| crystal | symmetry | method | result |
|---|---|---|---|
| Sn3(PO4)Br3 | R3 | r2SCAN+rVV10 | total magnetic moment per atom 0.00 μB per atom |
| strontium palladium germanide (SrPd2Ge2) | I4/mmm | DFT-r2SCAN | heat of formation -0.73 eV atom⁻¹ |
| Ta2Mn3Ni intermetallic | P4/mmm | DFT-r2SCAN | heat of formation -0.10 eV atom⁻¹ |
| lithium palladium oxide (Li2Pd2O5) | P21/m | DFT-r2SCAN | total magnetic moment per atom 0.00 μB per atom |
| lanthanum nickel ruthenium oxide (La2NiRuO6) | P21/c | DFT-HSE06 | calculated lowest direct bandgap 1.81 eV; density 7.21 g/cm³ |
| Sr2FeNbO6 | P4/mbm | r2SCAN+U | V/N 12.5 Å^3/atom |
| Cu3PSeS3 | Pmn21 | DFT-HSE06 | heat of formation -0.36 eV atom⁻¹ |
| thallium lanthanum copper oxide (TlLaCu2O4) | P4/mmm | r2SCAN+rVV10 | largest atomic magnetic moment 0.47 μ_B; magnetization 0.00 T; energy by which FM order is favored over the best competing order -38 meV per magnetic atom |
| LiGa4 intermetallic | I4/m | DFT-PBE | V/N 17.5 Å^3/atom |
| LiTaOF4 | C2/c | DFT-HSE06 | calculated lowest direct bandgap 6.12 eV |
| barium titanium sulfide | Cc | r2SCAN+rVV10 | heat of formation -1.98 eV atom⁻¹ |
| Mg5Ni2O6(OH)2 | I4/mmm | r2SCAN+U+rVV10 | total magnetic moment per atom 0.00 μB per atom |
| RuP2O7 | P21 | DFT-r2SCAN | largest atomic magnetic moment 1.13 μ_B; magnetization 0.00 T; energy by which FM order is favored over the best competing order -16.3 meV per magnetic atom |
| titanium ruthenium arsenide (TiRuAs) | Pnma | DFT-r2SCAN | heat of formation -0.77 eV atom⁻¹ |
| RbNa3Pd2C4 | P3m1 | r2SCAN+rVV10 | V/N 20.4 Å^3/atom |
| FeMoO3(AsO4) | R3 | DFT-r2SCAN | calculated energy band gap 2.31 eV |